Calculated properties

| compound | space group | theory | result |
|---|---|---|---|
| AuGeTe | Pmn21, orthorhombic | r²SCAN+rVV10 | rigidity modulus 14.9 GPa; E 39.6 GPa; Poisson's ratio σ 0.33; density ρ 8.60 g/cc; bulk modulus (K) 32.1 GPa; universal elastic anisotropy index 1.6 |
| LaPdPt2Si2 | P-3m1 | r²SCAN | V/N 18 Å³ per atom |
| Sc2GeSb | Cmcm, orthorhombic | r²SCAN | unscreened plasma frequency 2.56 eV; rms electron group velocity at EF 4.21 ×10⁵ m/s; bulk resistivity × electron mean free path 32.7 ×10⁻¹⁶ Ω m²; minimum plasma frequency 1.60 eV; max. plasma freq. 3.46 eV; product of bulk resistivity and mean free path (ρ0λ) along the optimal axis 17.3 ×10⁻¹⁶ Ω m² |
| K2HgF6 | P-3m1, trigonal | r²SCAN | basal-plane hole effective mass 3.4 m_0 |